Computed values

layered hexagonal (held flat) AlN with B on 4.17% of the cation sites, stress-free, one quasi-random Al46B2N48 cell by DFT (LDA) (remark: not checked against measurements) -> energy relative to the wurtzite-type (B4) structure 223.7 meV per formula unit
SiMe3Cl adsorbed on amorphous InGaZnO4 with 6.9 OH per nm², intact molecule, surface coverage 0.86 nm^-2 by r2SCAN+rVV10 (remark: not checked against measurements; partly dissociated, with a bond stretched by over 18%; one small patch, and a learned potential made the glass; the surface is metastable, as it has a lower form; at best metastable, as a reacted form is lower in r2SCAN+rVV10) -> electronic adsorption energy ΔE_ads, exothermic negative -0.83 eV
reaction Ti(CH3)Cl3(g) + 21/4 SiH3Cl(g) → TiSi2(s) + SiCl3CH3(g) + 3/4 SiHCl3(g) + 3/2 SiCl2(g) + 15/2 H2(g) by RPBE//rev-vdW-DF2 (remark: this method missed its lab check, putting depositions too far uphill) -> ΔEel for the reaction 1.15 eV, Gibbs free energy of reaction at 200 °C and 1 bar partial pressure of each gas -1.19 eV, Gibbs free energy of reaction at 300 °C and 1 bar partial pressure of each gas -1.62 eV, Gibbs free energy of reaction at 400 °C and 1 bar partial pressure of each gas -2.06 eV
tetragonal O3PbTi (P4mm, #99), P_{O} defect, Wyckoff 1b site, 1-fold coordinated by Ti, mean neighbour distance 1.76 Å by DFT-r2SCAN -> QTAIM charge of the P atom with the defect in the +7 charge state 3.85 e, QTAIM charge of the P atom with the defect in the -1 charge state -1.16 e
CdCu2 Laves phase (P63/mmc, #194), monocrystalline with (0001) top facet, current flow in the plane of that facet and normal to [11-20], zero surface specularity by r2SCAN + a Boltzmann size-effect model (remark: not checked against measurements; its bulk resistivity comes from a calculation that missed its lab check) -> line resistivity at 295 K (5 nm CD, aspect ratio 1) 24.9 μΩ cm, line resistivity at 295 K (10 nm CD, aspect ratio 1) 15.5 μΩ cm, line resistivity at 295 K (20 nm CD, aspect ratio 1) 10.7 μΩ cm
wurtzite GaN:Ti with 18.8% cation-site substitution and 6.25% of cation sites vacant for charge compensation, σ = 0, monodomain, single SQS configuration, Ga36Ti9N48 by DFT-HSE06 (remark: the same calculation in r2SCAN+rVV10 missed its lab check) -> piezoelectric charge constant d33 4.5 pm/V, piezoelectric charge constant d31 -1.7 pm/V, piezoelectric charge constant d15 -1.8 pm/V, d33,f with in-plane substrate clamping, along c 3.39 pm/V
H-terminated Si(111) (one H per surface Si) after addition of 0.9 HF per nm², recoil ejection of F from the surface, outermost F atom with 1 F-Si bond to the surface, recoil along the outward surface normal, 1.15 nm² cell, 0 K by r2SCAN molecular dynamics (remark: not checked against measurements) -> outward kinetic energy of the emitted fluorine atom far from the surface, estimated for a recoil of 6.616 eV 0.11 eV, outward kinetic energy of the emitted fluorine atom far from the surface, estimated for a recoil of 8.462 eV 2.24 eV
wurtzite BeO (P63mc), vacancy on Be's site, charge -2, no free-carrier scattering, 1e20 defects/cm³, averaged over directions by r2SCAN + T-matrix and Boltzmann transport (remark: this method missed its lab check on dopants that give free carriers; the defect's scattering is probably a little low; a lower structure may have been missed; this charge state may not be the stable one) -> lattice contribution to thermal conductivity at 300 K including boundary scattering with Lb = 20 nm 41.6 W m-1 K-1, lattice contribution to thermal conductivity at 300 K including boundary scattering with Lb = 100 nm 86.7 W m-1 K-1, lattice contribution to thermal conductivity at 300 K including boundary scattering with Lb = 1000 nm 140 W m-1 K-1